Relaxed structures from a DFT study of an O vacancy near the interface of HfO2 on GaN(0001)

They can include metastable forms and reference structures, such as a clean host or a free molecule. Learned potentials proposed many of the starting structures, and made any amorphous part.

A periodic cell (Ga150H8Hf72N150O145, charge -1, net moment 1 μB), relaxed in HSE06:
525
Lattice="11.037 11.47 0 -11.92 11.47 0 0.3635 -0.1144 23.3649" pbc="T T T"
N -2.539 2.604 0.096
N 2.559 3.977 0.147
N -6.589 6.39 0.118
N 4.876 6.39 0.149
N -1.236 7.879 0.11
N -10.49 10.257 0.111
N 0.989 10.257 0.122
N -5.201 11.895 0.09
N 6.274 11.89 0.083
N -2.98 14.073 0.094
N 5.333 14.85 0.085
N -6.163 14.861 0.103
N 2.126 15.453 0.124
N -1.667 19.335 0.082
N 0.575 1.609 0.19
N -0.513 4.725 0.171
N 1.829 7.03 0.157
N -4.481 8.638 0.213
N 6.997 8.632 0.208
N -7.315 9.35 0.212
N 4.158 9.344 0.234
N 0.122 13.063 0.193
N -0.949 16.195 0.168
N 1.402 18.5 0.164
N -3.476 5.639 0.276
N -2.153 10.93 0.336
N 9.329 10.929 0.325
N -3.917 17.106 0.275
N -8.263 12.456 0.354
N 3.22 12.45 0.368
Ga 4.354 4.576 0.745
Ga 0.551 8.432 0.708
Ga -2.666 9.083 0.734
Ga 3.93 16.042 0.72
Ga 0.107 19.9 0.696
Ga -3.096 20.542 0.71
Ga -0.758 2.915 0.824
Ga 1.252 5.266 0.812
Ga -1.652 6.111 0.834
Ga -5.645 10.078 0.842
Ga 5.84 10.077 0.846
Ga -8.685 10.6 0.756
Ga 2.789 10.6 0.773
Ga -3.44 12.317 0.796
Ga 8.039 12.317 0.786
Ga -1.193 14.385 0.828
Ga -4.388 15.261 0.787
Ga 7.1 15.259 0.783
Ga 0.816 16.734 0.806
Ga -2.09 17.583 0.826
Ga -4.853 6.862 0.947
Ga 3.536 7.607 0.914
Ga -6.537 13.101 0.867
Ga 4.947 13.098 0.867
Ga -9.675 13.677 0.917
Ga 1.801 13.677 0.897
Ga 3.122 19.089 0.895
Ga -11.813 11.398 0.978
Ga -0.34 11.388 0.992
Ga -5.293 18.33 0.953
N 4.438 4.577 2.74
N 0.51 8.394 2.716
N -2.599 9.138 2.733
N 4 16.046 2.722
N 0.068 19.863 2.705
N -3.039 20.604 2.718
N -0.804 3.003 2.798
N -3.906 3.817 2.758
N 1.352 5.32 2.778
N -1.705 6.104 2.788
N 3.572 7.622 2.837
N -5.654 9.978 2.798
N 5.824 9.975 2.8
N -8.75 10.669 2.755
N 2.727 10.668 2.767
N -3.453 12.234 2.76
N 8.024 12.232 2.753
N -6.545 13.011 2.802
N 4.936 13.01 2.802
N -9.652 13.727 2.849
N 1.824 13.728 2.834
N -1.247 14.472 2.797
N -4.35 15.285 2.761
N 0.912 16.788 2.769
N -2.148 17.572 2.783
N 3.137 19.093 2.822
N -4.816 6.857 2.851
N -0.377 11.416 2.889
N -5.259 18.325 2.856
N -0.818 22.888 2.878
Ga -2.579 2.535 3.409
Ga 2.691 4.061 3.416
Ga -0.398 4.802 3.418
Ga -3.461 5.589 3.431
Ga 4.885 6.336 3.44
Ga 1.79 7.106 3.412
Ga -1.256 7.896 3.388
Ga -4.351 8.667 3.413
Ga 7.132 8.665 3.41
Ga -7.423 9.421 3.402
Ga 4.055 9.419 3.41
Ga -10.499 10.14 3.417
Ga 0.979 10.14 3.431
Ga -2.17 10.914 3.418
Ga 9.309 10.91 3.404
Ga -5.211 11.744 3.429
Ga 6.268 11.743 3.427
Ga -8.311 12.447 3.412
Ga 3.166 12.45 3.407
Ga -3.022 14.007 3.416
Ga -6.128 14.804 3.4
Ga 5.352 14.805 3.392
Ga 2.252 15.53 3.403
Ga -0.84 16.272 3.412
Ga -3.903 17.057 3.434
Ga 4.445 17.804 3.428
Ga 1.353 18.576 3.394
Ga -1.698 19.364 3.38
Ga 0.501 1.748 3.467
Ga 0.061 13.218 3.466
N 5.364 14.777 5.348
N 0.499 1.759 5.407
N 2.706 4.062 5.375
N -0.386 4.816 5.383
N -3.464 5.591 5.382
N 4.91 6.35 5.386
N 1.813 7.109 5.375
N -1.261 7.884 5.36
N -4.346 8.647 5.369
N 7.132 8.644 5.367
N -7.431 9.403 5.36
N 4.048 9.402 5.368
N 0.954 10.157 5.387
N -2.152 10.926 5.372
N 9.325 10.922 5.361
N -5.216 11.708 5.372
N 6.262 11.706 5.37
N -8.315 12.457 5.362
N 3.161 12.457 5.358
N 0.056 13.229 5.405
N -3.021 13.996 5.379
N 8.46 13.995 5.374
N -6.115 14.777 5.356
N 2.263 15.531 5.364
N -0.831 16.284 5.376
N -3.909 17.059 5.386
N 4.47 17.82 5.374
N 1.371 18.577 5.361
N -1.705 19.351 5.353
N 0.513 21.626 5.373
Ga 2.279 2.265 5.988
Ga -0.818 3.04 6.034
Ga 4.476 4.568 6.002
Ga 1.378 5.328 6.018
Ga -1.696 6.104 6.014
Ga -4.799 6.868 6.004
Ga 6.679 6.868 6.012
Ga 3.582 7.625 6.007
Ga 0.495 8.379 6.023
Ga -2.585 9.149 6.024
Ga 8.891 9.146 6.018
Ga -5.669 9.92 5.999
Ga 5.811 9.917 6
Ga -8.756 10.672 5.992
Ga 2.725 10.673 5.999
Ga -0.383 11.436 6.005
Ga 11.094 11.432 5.991
Ga -3.456 12.207 6.018
Ga 8.023 12.205 6.009
Ga -6.546 12.98 5.975
Ga 4.931 12.979 5.968
Ga 1.834 13.735 5.984
Ga -1.26 14.509 6.036
Ga -4.347 15.271 6.005
Ga 7.134 15.272 5.992
Ga 4.033 16.038 5.987
Ga 0.932 16.797 6.007
Ga -2.141 17.57 6.012
Ga 3.14 19.095 5.99
Ga 0.052 19.848 6.01
N 2.285 2.264 7.934
N 4.492 4.564 7.946
N -5.673 9.909 7.947
N 5.806 9.905 7.949
N -8.761 10.672 7.937
N 2.722 10.673 7.945
N 11.094 11.448 7.942
N -6.533 12.96 7.914
N 4.943 12.96 7.906
N 1.837 13.732 7.927
N 7.147 15.265 7.943
N 4.047 16.035 7.929
N -0.805 3.045 8.007
N 1.386 5.327 7.985
N -1.697 6.1 7.978
N -4.8 6.869 7.963
N 6.675 6.869 7.972
N 3.581 7.619 7.969
N 0.491 8.377 7.98
N -2.582 9.154 7.981
N 8.891 9.15 7.976
N -0.38 11.453 7.958
N -3.45 12.192 7.969
N 8.028 12.19 7.961
N -1.248 14.511 8.005
N -4.337 15.262 7.956
N 0.933 16.793 7.976
N -2.145 17.563 7.975
N 3.137 19.089 7.95
N 0.043 19.847 7.967
Ga -8.295 12.463 8.54
Ga 3.178 12.468 8.541
Ga 5.369 14.739 8.525
Ga 2.286 15.509 8.542
Ga 0.535 1.744 8.589
Ga 2.733 4.042 8.562
Ga -0.377 4.844 8.646
Ga -3.472 5.591 8.58
Ga 4.907 6.347 8.608
Ga 1.822 7.115 8.618
Ga -1.279 7.881 8.647
Ga -4.35 8.657 8.626
Ga 7.126 8.654 8.637
Ga -7.435 9.402 8.582
Ga 4.048 9.403 8.596
Ga 0.945 10.178 8.563
Ga -2.124 10.928 8.643
Ga 9.354 10.922 8.631
Ga -5.224 11.684 8.589
Ga 6.252 11.681 8.578
Ga 0.091 13.223 8.61
Ga -3.022 13.972 8.592
Ga 8.453 13.97 8.579
Ga -6.113 14.736 8.553
Ga -0.832 16.304 8.648
Ga -3.921 17.059 8.589
Ga 4.466 17.82 8.584
Ga 1.376 18.583 8.594
Ga -1.727 19.344 8.637
Ga 0.499 21.647 8.553
N 5.38 14.719 10.447
N 2.773 4.024 10.499
N -3.492 5.581 10.527
N -7.451 9.402 10.532
N 4.036 9.407 10.547
N 0.945 10.189 10.493
N -5.209 11.664 10.531
N 6.264 11.664 10.519
N -8.266 12.461 10.463
N 3.204 12.476 10.463
N 8.456 13.947 10.548
N -6.107 14.708 10.48
N 2.322 15.495 10.473
N -3.946 17.049 10.533
N 4.441 17.818 10.546
N 0.493 21.659 10.484
N 0.568 1.755 10.558
N 4.88 6.343 10.574
N 1.803 7.108 10.6
N -1.284 7.88 10.603
N -4.359 8.666 10.575
N 7.116 8.664 10.588
N -2.096 10.936 10.604
N 9.38 10.927 10.593
N 0.126 13.24 10.587
N -3.017 13.952 10.553
N 1.354 18.576 10.572
N -1.736 19.34 10.592
N -0.361 4.852 10.657
N -0.827 16.31 10.664
Ga 7.111 15.249 11.046
Ga 2.375 2.247 11.124
Ga -0.798 3.021 11.063
Ga -4.808 6.884 11.136
Ga 0.476 8.445 11.129
Ga -8.772 10.702 11.073
Ga 2.715 10.712 11.079
Ga -1.254 14.484 11.134
Ga -4.366 15.242 11.062
Ga 4.086 15.99 11.098
Ga 1.02 16.736 11.113
Ga 0.024 19.909 11.097
Ga 4.534 4.517 11.157
Ga 1.486 5.269 11.163
Ga 6.668 6.882 11.163
Ga 3.571 7.65 11.198
Ga -5.708 9.927 11.24
Ga -0.329 11.443 11.241
Ga 11.139 11.441 11.244
Ga -3.469 12.15 11.184
Ga 8.004 12.131 11.159
Ga -6.516 12.94 11.184
Ga 4.962 12.957 11.153
Ga 1.936 13.733 11.16
Ga 3.122 19.113 11.174
Ga -1.769 6.119 11.294
Ga -2.599 9.159 11.334
Ga 8.88 9.152 11.331
Ga 5.777 9.934 11.265
Ga -2.228 17.586 11.299
O -0.873 2.784 12.91
H -2.637 9.251 12.888
H 8.862 9.251 12.887
O -8.988 10.986 12.856
O 2.532 11.01 12.86
O 7.079 15.143 12.912
O -4.396 15.161 12.912
O 4.359 15.684 12.918
O 1.597 16.718 12.915
O 2.107 5.273 12.97
O -5.068 6.88 12.973
O 6.404 6.873 13.002
O 0.647 8.624 12.997
O -6.535 12.672 12.988
O 4.97 12.744 12.952
O -9.411 13.792 13.005
O 2.114 13.858 13.043
O -1.35 14.229 13.003
O -7.093 15.698 12.983
O 0.172 20.081 12.963
O 0.328 0.073 13.112
O -2.209 6.252 13.062
O 3.396 7.866 13.081
O -5.857 9.901 13.092
O 5.663 9.924 13.117
O -0.064 11.532 13.099
O -3.611 12.119 13.085
O 7.884 12.07 13.08
O -2.695 17.734 13.066
O 2.945 19.311 13.053
Hf 1.543 7.042 13.902
Hf 8.383 13.931 13.884
Hf 1.081 18.499 13.862
Hf 0.703 1.93 13.974
Hf 0.211 13.332 14.028
Hf -3.138 13.96 14.022
Hf -5.057 5.083 14.077
Hf 3.513 12.276 14.15
Hf -5.404 16.556 14.123
Hf -6.344 8.015 14.165
Hf 5.125 8.018 14.205
Hf -8.034 12.254 14.164
Hf -10.29 10.174 14.313
Hf 1.25 10.203 14.348
Hf 2.875 15.767 14.284
Hf 3.42 4.377 14.415
Hf -4.681 11.119 14.544
O 4.725 6.052 14.641
Hf 6.887 11.068 14.603
O -0.511 17.452 14.639
O 4.258 17.481 14.595
O -0.039 5.991 14.679
O -2.459 4.092 15.025
Hf -2.055 6.2 14.999
O -4.699 9.032 14.967
O 6.778 9.018 14.986
Hf -2.517 17.709 15.008
O 3.131 10.416 15.15
O 1.551 12.278 15.144
O -3.253 15.696 15.081
O 1.487 3.43 15.153
O -8.462 10.423 15.165
O -10.052 12.289 15.166
O 1.031 14.849 15.193
O -1.018 1.801 15.344
O 2.412 5.94 15.448
O -4.376 13.139 15.42
O 3.584 13.999 15.427
O 1.967 17.355 15.367
O 0.972 19.747 15.429
O -4.049 6.278 15.534
O 1.429 8.3 15.486
O 7.326 13.188 15.505
O -7.946 13.96 15.463
O -6.436 11.776 15.564
O 5.154 11.844 15.553
O -4.528 17.893 15.639
O -0.155 10.21 15.784
O -2.991 10.806 15.832
O -6.017 15.586 15.777
O 5.61 15.552 15.777
O -0.599 21.639 15.8
O 8.513 10.694 15.883
O -7.203 8.345 16.076
O -1.809 7.972 16.198
O 4.265 8.356 16.153
O -2.24 19.432 16.24
Hf 0.681 4.939 16.312
Hf 0.249 16.412 16.281
Hf -3.658 8.92 16.635
Hf -1.27 11.762 16.567
Hf 7.773 8.784 16.674
Hf 10.233 11.626 16.675
Hf -5.986 13.668 16.687
Hf 5.59 13.689 16.692
O -1.897 16.782 16.773
Hf -2.117 3.127 16.869
O -1.524 5.275 16.85
Hf -7.351 10.32 16.858
Hf 4.198 10.376 16.863
Hf -9.43 13.637 17.008
Hf 2.118 13.664 16.968
Hf -2.62 14.766 16.983
Hf 2.541 18.535 16.979
Hf 2.936 7.125 17.051
Hf -0.03 8.645 17.136
O -5.297 10.122 17.171
O 6.22 10.124 17.168
Hf -0.426 20.036 17.153
O 2.416 4.296 17.305
O 2.009 15.787 17.303
O 4.211 17.306 17.31
Hf -4.798 5.46 17.404
O 4.565 5.838 17.351
Hf -5.348 16.934 17.421
O 0.386 18.082 17.399
O 0.682 6.588 17.51
O 0.368 12.823 17.482
O 0.826 1.189 17.573
O -0.132 3.572 17.555
O -4.508 14.92 17.562
O 7.1 14.913 17.583
O -8.405 11.953 17.71
O 3.085 11.962 17.718
O -0.557 15.299 17.792
O 1.703 20.373 17.811
O -4.533 7.506 17.858
O 2.021 8.883 17.897
O 6.798 7.488 17.967
O 9.333 12.905 18.022
O -2.103 13.033 17.973
O -0.834 10.259 18.148
O -7.579 14.235 18.14
O 3.99 14.267 18.09
O -1.302 21.642 18.182
O 5.659 12.354 18.345
O -5.809 12.392 18.355
O -3.269 9.597 18.649
O 8.18 9.518 18.673
Hf 3.743 4.657 18.825
Hf -1.124 5.656 18.831
O -3.092 5.786 18.82
Hf 3.366 16.158 18.794
O -3.497 17.283 18.755
O 4.401 9.82 18.865
O -7.077 9.922 18.896
Hf -1.534 17.044 18.861
O 2.99 6.658 19.126
O -1.128 7.677 19.117
O 2.616 18.16 19.062
O -1.267 19.063 19.092
Hf 0.018 2.272 19.191
Hf 6.367 10.533 19.178
Hf -5.086 10.571 19.157
Hf -0.402 13.778 19.18
O 5.41 16.298 19.234
O -6.123 16.29 19.261
O 2.004 2.914 19.378
O 1.698 14.305 19.366
O -1.386 3.77 19.632
Hf -7.574 12.506 19.616
Hf 3.896 12.604 19.612
Hf -3.539 7.606 19.681
Hf -8.609 8.882 19.7
Hf 2.819 8.929 19.744
O -1.935 15.154 19.691
Hf -4.095 19.009 19.75
Hf 9.643 10.442 19.931
Hf -1.801 10.491 19.912
O -0.069 0.535 20.278
O -0.494 12.056 20.28
O -5.028 8.906 20.406
O -9.136 10.671 20.365
O 2.342 10.718 20.38
O 7.916 11.608 20.426
O -3.535 11.657 20.404
O 6.425 8.91 20.486
O 5.273 11.523 20.743
O -6.39 13.924 20.717
O 5.116 13.964 20.69
O -6.169 11.496 20.763
O 1.253 5.126 20.942
O 1.32 7.895 20.863
O 0.893 16.642 20.862
O 0.971 19.391 20.896
O -2.853 20.131 20.923
O 3.834 4.668 20.973
O -2.448 8.778 20.998
O 3.46 16.168 20.953
O -1.886 17.358 21.043
O -1.46 5.933 21.069
O -7.438 7.907 21.103
O 3.973 7.93 21.144
Hf 5.72 15.875 21.131
O -4.581 6.459 21.168
O -0.317 9.885 21.235
Hf -5.823 15.825 21.166
O -5.091 17.895 21.195
Hf -1.036 19.261 21.25
O -0.78 21.31 21.244
O 0.111 2.795 21.315
Hf -0.668 7.845 21.312
O -9.011 12.942 21.26
O 2.498 12.956 21.33
O -0.264 14.338 21.294
O -4.03 14.875 21.303
O 7.496 14.875 21.268
Hf 2.607 6.423 21.433
Hf 1.68 14.829 21.432
Hf 2.053 3.323 21.479
Hf -4.807 12.794 21.494
Hf 6.658 12.796 21.488
Hf 2.236 17.907 21.474
Hf -10.486 11.385 21.585
Hf 0.99 11.438 21.615
Hf -1.494 3.953 21.669
Hf -1.955 15.39 21.693
Hf -5.668 8.019 22.043
Hf 5.734 8.014 22.099
H -3.215 5.764 22.652
H -1.69 10.807 22.691
H 9.798 10.82 22.681
H 3.525 12.44 22.716
H -7.957 12.455 22.704
H -3.672 17.224 22.652
